First-principles data

LDA predicts that monoclinic MgHfSiO₅ in C2/c has an enthalpy of formation of -3.36 eV/atom. r2SCAN+D3(BJ) predicts that orthorhombic Ca₂VO₃ in Immm (-1.6% uniaxial strain along [010]) has a net magnetic moment μ of 0.00 μB per atom.